DFT results

## clean monoclinic ZrO2(-111) surface, surface Zr atom (bonded to 6 O, and to O of the adsorbate; 1.4 Å below the adsorbate-free surface's top heavy atom; one of 3 alike) beside intact adsorbed dicobalt hexacarbonyl tert-butylacetylene, surface coverage 0.75 nm⁻²
PBEsol ΔSCF on r2SCAN+rVV10 geometries results
remark: its lab check passed, but had no case like this; its calibration, in a metal, may not carry over; at best metastable, as a reacted form is lower; less sure, as electrons probably drifted into a level that the hole pulls down; less sure for a transition metal in a compound
Zr 3d5/2 binding energy (referenced to the vacuum level of the adsorbate-free surface, calibrated to one measured line): 186.47 eV